First-principles data

BeZnSnSiP4 (I-4) was studied in PET-MAD-S 1.6 (machine-learned potential), where its E_f equals -0.33 eV/atom.

Within DFT-PBEsol, Nb2IrCo3 intermetallic (R-3m, No. 166) is found to have an E_f of -0.26 eV/atom.

MgHfIrIn intermetallic (F-43m, No. 216) was studied in PBEsol+D3(BJ)-ATM, where its E_f equals -0.49 eV/atom.

Ta6NiPt (Pm-3) was studied in PET-OMat-S (machine-learned potential), where its E_f equals -0.25 eV/atom.

Within PET-MAD-S 1.6 (machine-learned potential), Li2LaBiTe4 (P2/m) is found to have an E_f of -1.10 eV/atom.

the scandium indium lead chloride ScInPbCl6 (P312, No. 149) was studied in rSCAN (remark: doubtful: it includes the strain energy of another functional's geometry), where its E_f equals -1.75 eV/atom.

Within DFT-PBEsol, Ag8TeF6 (R-3, No. 148) is found to have an E_f of -0.77 eV/atom.

Zr2SSeTe2 (P3m1) was studied in r2SCAN+D3(BJ), where its E_f equals -1.38 eV/atom.

the scandium yttrium lutetium oxide ScY2LuO6 (P3m1, No. 156) was studied in DFT-PBEsol, where its E_f equals -3.55 eV/atom.

Within AM05, the zirconium nitride Zr3N2 (R3m, No. 160) (remark: doubtful: it includes the strain energy of another functional's geometry) is found to have an E_f of -1.42 eV/atom.

Within DFT-PBEsol, ordered Ga0.75Al0.25Sb0.75As0.25 (Pm, No. 6) is found to have an E_f of -0.15 eV/atom.

Within PET-OMAD-S (machine-learned potential), LuSc2Ga2N5 (R-3m) is found to have an E_f of -1.21 eV/atom.

the lutetium copper selenide LuCuSe2 (R-3m, No. 166) was studied in DFT-PBEsol, where its E_f equals -1.00 eV/atom.

the titanium copper germanide TiCu2Ge (P4/mmm, No. 123) was studied in DFT (r2SCAN), where its E_f equals -0.25 eV/atom.

Within PET-OMAD-S+D3(BJ) (machine-learned potential), Sr4As2HBr (R-3m, No. 166) is found to have an E_f of -1.30 eV/atom.

W2TiMoSe8 (P3m1) was studied in r2SCAN+rVV10, where its E_f equals -0.78 eV/atom.

ordered SrScIn0.5Ga0.5 (Imma, No. 74) was studied in rev-vdW-DF2, where its E_f equals -0.37 eV/atom.

ZrCuSiP (P4/nmm, No. 129) was studied in PET-OMAD-S (machine-learned potential), where its E_f equals -0.82 eV/atom.

Within r2SCAN+D3(BJ)-ATM, CdHg2Zn2Te5 (R3m) (remark: doubtful: it includes the strain energy of another functional's geometry) is found to have an E_f of -0.37 eV/atom.

the niobium zirconium carbide NbZr3C4 (Pmmm, No. 47) was studied in DFT (LDA) (remark: doubtful: it includes the strain energy of another functional's geometry), where its E_f equals -0.91 eV/atom.

Within DFT (LDA), ordered Mg0.5Zn0.5S (I41/amd, No. 141) (remark: doubtful: it includes the strain energy of another functional's geometry) is found to have an E_f of -1.16 eV/atom.

Within vdW-DF2, Au2Cu3AgIn2 intermetallic (C222, No. 21) is found to have an E_f of 0.04 eV/atom.

Within rVV10, H4NI (P4/nmm) is found to have an E_f of -0.53 eV/atom. In experiments on H4NI (Fm-3m), the formation enthalpy is -201.4 kJ/mol (298 K).

ordered In0.5Ga0.5S0.25Te0.5Se0.25 (Pm, No. 6) was studied in r2SCAN+rVV10 (remark: doubtful: it includes the strain energy of another functional's geometry), where its E_f equals -0.53 eV/atom.